| Crystal | Space group | System | Theory | Remark | Result |
|---|---|---|---|---|---|
| ZnInGaO4 | R3m | Pt on In's site, ordered model, charge +1, no free-carrier scattering, 1e20 defects/cm³, averaged over directions | HSE06 (partly with r2SCAN force constants) + T-matrix and Boltzmann transport | the same calculation in r2SCAN missed its lab check on dopants that give free carriers; the defect's scattering is probably a little low; the real, disordered material conducts heat much less well | κ_L (300 K, defect IFC perturbation only) 23.2 W/(m K) |
| zinc blende BP | - | Co on the B site, charge +1, 1 unpaired electron, no free-carrier scattering | r2SCAN + T-matrix and Boltzmann transport | this method missed its lab check on dopants that give free carriers; leaves out scattering by the defect's spin or reorientation; rough, as its spin state depends on the k-points | k_L (300 K, defect conc. 1e17 cm⁻³) 462 W/(m K); k_L (300 K, defect conc. 1e18 cm⁻³) 407 W/(m K); κ_ph (T = 300 K, n_def = 1 × 10¹⁹ cm⁻³) 259 W/(m K); lattice heat conductivity for 1 × 10²⁰ defects per cubic centimetre at 300 K 99.6 W/(m K) |
| InP | - | B on the P site, charge -2, no free-carrier scattering | PBEsol (partly with r2SCAN force constants) + T-matrix and Boltzmann transport | the same calculation in r2SCAN missed its lab check on dopants that give free carriers; the defect's scattering is probably a little low | k_L (300 K, defect conc. 1e17 cm⁻³) 51.1 W/(m K); k_L (300 K, defect conc. 1e18 cm⁻³) 50.6 W/(m K); κ_ph (T = 300 K, n_def = 1 × 10¹⁹ cm⁻³) 46.6 W/(m K); lattice heat conductivity for 1 × 10²⁰ defects per cubic centimetre at 300 K 31.2 W/(m K); lattice part of the thermal conductivity at 300 K with 1 × 10²¹ defects per cm³ 16.5 W/(m K) |
| rutile SnO₂ | #136 | B on the Sn site, charge -1, B relaxed off the site, like an interstitial beside a vacancy, no free-carrier scattering, 1e20 defects/cm³, averaged over directions | HSE06 (partly with r2SCAN force constants) + T-matrix and Boltzmann transport | the same calculation in r2SCAN missed its lab check on dopants that give free carriers; the defect's scattering is probably a little low | κ_L (300 K, boundary MFP 20 nm) 8.89 W/(m K); κ_L (300 K, boundary MFP 100 nm) 14.1 W/(m K); κ_L (300 K, boundary MFP 1000 nm) 20.8 W/(m K) |
| C | Fd-3m | O on C's site, charge +2, no free-carrier scattering, 1e20 defects/cm³ | HSE06 (partly with r2SCAN force constants) + T-matrix and Boltzmann transport | the same calculation in r2SCAN missed its lab check on dopants that give free carriers; from a small supercell, whose images affect the defect strongly | lattice thermal conductivity at 300 K with defect scattering from the mass difference only 2240 W/(m K); κ_L (300 K, defect IFC perturbation only) 977 W/(m K) |
| AlN | - | Ta on the Al site, neutral, 2 unpaired electrons, 1e20 defects/cm³ | HSE06 (partly with r2SCAN force constants) + T-matrix and Boltzmann transport | the same calculation in r2SCAN missed its lab check; leaves out scattering by the defect's spin or reorientation | lattice thermal conductivity perpendicular to the c axis at 300 K 102 W/(m K); phonon thermal conductivity parallel to the c-axis at T = 300 K 109 W/(m K) |
| zinc-blende GaP | F-43m | As on Ga's site, neutral, 1e20 defects/cm³ | HSE06 (partly with r2SCAN force constants) + T-matrix and Boltzmann transport | the same calculation in r2SCAN missed its lab check; from a small supercell, whose images affect the defect strongly; the force constants are rough | lattice thermal conductivity at 300 K with defect scattering from the mass difference only 113 W/(m K); κ_L (300 K, defect IFC perturbation only) 28.0 W/(m K) |
| 4H-SiC | #186 | Te on the C site, 4H polytype, quasi-cubic (k) C site, charge +2, no free-carrier scattering, averaged over directions | PBEsol (partly with r2SCAN force constants) + T-matrix and Boltzmann transport | the same calculation in r2SCAN missed its lab check on dopants that give free carriers; the defect's scattering is probably a little low; from a small supercell, whose images affect the defect strongly | k_L (300 K, defect conc. 1e17 cm⁻³) 419 W/(m K); k_L (300 K, defect conc. 1e18 cm⁻³) 383 W/(m K); κ_ph (T = 300 K, n_def = 1 × 10¹⁹ cm⁻³) 285 W/(m K); lattice heat conductivity for 1 × 10²⁰ defects per cubic centimetre at 300 K 132 W/(m K) |
| zinc blende GeSi | #216 | Zn on the Ge site, ordered model, charge -2, no free-carrier scattering, 1e20 defects/cm³ | r2SCAN + T-matrix and Boltzmann transport | this method missed its lab check on dopants that give free carriers; the real, disordered material conducts heat much less well | lattice thermal conductivity at 300 K with defect scattering from the mass difference only 126 W/(m K); κ_L (300 K, defect IFC perturbation only) 84.5 W/(m K) |
| InAs | - | O on the As site, charge +1, no free-carrier scattering | r2SCAN + T-matrix and Boltzmann transport | this method missed its lab check on dopants that give free carriers; the defect's scattering is probably a little low; the host's gap nearly or wholly closes in this functional; rough, as an atom is too loosely held to be harmonic | k_L (300 K, defect conc. 1e17 cm⁻³) 23.9 W/(m K); k_L (300 K, defect conc. 1e18 cm⁻³) 22.2 W/(m K); κ_ph (T = 300 K, n_def = 1 × 10¹⁹ cm⁻³) 16.9 W/(m K); lattice heat conductivity for 1 × 10²⁰ defects per cubic centimetre at 300 K 8.10 W/(m K); lattice part of the thermal conductivity at 300 K with 1 × 10²¹ defects per cm³ 2.70 W/(m K) |
| Ge | - | substitutional In, charge -1, no free-carrier scattering, 1e20 defects/cm³ | r2SCAN + T-matrix and Boltzmann transport | this method missed its lab check on dopants that give free carriers | κ_L (300 K, boundary MFP 20 nm) 7.16 W/(m K); κ_L (300 K, boundary MFP 100 nm) 14.2 W/(m K); κ_L (300 K, boundary MFP 1000 nm) 24.7 W/(m K) |
| zinc blende AlP | #216 | Ga on the Al site, neutral | PBEsol (partly with r2SCAN force constants) + T-matrix and Boltzmann transport | the same calculation in r2SCAN missed its lab check | k_L (300 K, defect conc. 1e17 cm⁻³) 82.6 W/(m K); k_L (300 K, defect conc. 1e18 cm⁻³) 81.8 W/(m K); κ_ph (T = 300 K, n_def = 1 × 10¹⁹ cm⁻³) 75.8 W/(m K); lattice heat conductivity for 1 × 10²⁰ defects per cubic centimetre at 300 K 52.7 W/(m K); lattice part of the thermal conductivity at 300 K with 1 × 10²¹ defects per cm³ 23.6 W/(m K) |
| AlAs | - | Hf on the Al site, charge +1, no free-carrier scattering | PBEsol (partly with r2SCAN force constants) + T-matrix and Boltzmann transport | the same calculation in r2SCAN missed its lab check on dopants that give free carriers; the defect's scattering is probably a little low | k_L (300 K, defect conc. 1e17 cm⁻³) 69.8 W/(m K); k_L (300 K, defect conc. 1e18 cm⁻³) 64.9 W/(m K); κ_ph (T = 300 K, n_def = 1 × 10¹⁹ cm⁻³) 48.2 W/(m K); lattice heat conductivity for 1 × 10²⁰ defects per cubic centimetre at 300 K 22.7 W/(m K); lattice part of the thermal conductivity at 300 K with 1 × 10²¹ defects per cm³ 7.59 W/(m K) |
| beta-Si₃N₄ | - | Be on the Si site, charge -2, no free-carrier scattering, 1e20 defects/cm³ | HSE06 (partly with r2SCAN force constants) + T-matrix and Boltzmann transport | the same calculation in r2SCAN missed its lab check on dopants that give free carriers; the defect's scattering is probably a little low; the change in the bonds probably reaches beyond the atoms calculated; this method makes the pure crystal's conductivity far too high | lattice thermal conductivity perpendicular to the c axis at 300 K 117 W/(m K); phonon thermal conductivity parallel to the c-axis at T = 300 K 246 W/(m K) |
| InN | - | H in an interstitial position, charge +1, no free-carrier scattering, 1e20 defects/cm³, averaged over directions | PBEsol (partly with r2SCAN force constants) + T-matrix and Boltzmann transport | the same calculation in r2SCAN missed its lab check on dopants that give free carriers; the defect's scattering is probably a little low; from a small supercell, whose images affect the defect strongly; the host's gap nearly or wholly closes in this functional; rough, as an atom is too loosely held to be harmonic | lattice thermal conductivity at 300 K with defect scattering from force-constant changes only (defect mass neglected) 60.2 W/(m K) |
| α-Al₂O₃ | #167 | C on the O site, charge +4, C relaxed off the site, like an interstitial beside a vacancy, no free-carrier scattering, 1e20 defects/cm³, averaged over directions | PBEsol (partly with r2SCAN force constants) + T-matrix and Boltzmann transport | the same calculation in r2SCAN missed its lab check on dopants that give free carriers; the defect's scattering is probably a little low | κ_L (300 K, defect IFC perturbation only) 23.6 W/(m K) |
| zinc-blende GaAs | F-43m | V on Ga's site, neutral, 2 unpaired electrons, 1e20 defects/cm³ | PBEsol (partly with r2SCAN force constants) + T-matrix and Boltzmann transport | the same calculation in r2SCAN missed its lab check; leaves out scattering by the defect's spin or reorientation; from a small supercell, whose images affect the defect strongly | κ_L (300 K, boundary MFP 20 nm) 5.49 W/(m K); κ_L (300 K, boundary MFP 100 nm) 11.0 W/(m K); κ_L (300 K, boundary MFP 1000 nm) 19.4 W/(m K) |
| bixbyite In₂O₃ | - | Ca on the In site, C2-symmetric In site, charge -1, no free-carrier scattering, 1e20 defects/cm³ | HSE06 (partly with r2SCAN force constants) + T-matrix and Boltzmann transport | the same calculation in r2SCAN missed its lab check on dopants that give free carriers | lattice thermal conductivity at 300 K with defect scattering from the mass difference only 12.4 W/(m K) |
| GaN | - | Au on the Ga site, charge +1, 3 unpaired electrons, no free-carrier scattering, 1e20 defects/cm³, averaged over directions | r2SCAN + T-matrix and Boltzmann transport | this method missed its lab check on dopants that give free carriers; the defect's scattering is probably a little low; leaves out scattering by the defect's spin or reorientation | κ_L (300 K, defect IFC perturbation only) 133 W/(m K) |
| Si | - | substitutional C, neutral, 1e20 defects/cm³ | r2SCAN + T-matrix and Boltzmann transport | this method missed its lab check | lattice thermal conductivity at 300 K with defect scattering from the mass difference only 146 W/(m K); κ_L (300 K, defect IFC perturbation only) 125 W/(m K) |
| monoclinic ZrO₂ | #14 | B on the Zr site, charge -1, B relaxed off the site, like an interstitial beside a vacancy, no free-carrier scattering, 1e20 defects/cm³, averaged over directions | r2SCAN + T-matrix and Boltzmann transport | this method missed its lab check on dopants that give free carriers; the defect's scattering is probably a little low; the host's anharmonic force constants fit less well than usual | κ_L (300 K, boundary MFP 20 nm) 4.33 W/(m K); κ_L (300 K, boundary MFP 100 nm) 5.99 W/(m K); κ_L (300 K, boundary MFP 1000 nm) 7.69 W/(m K) |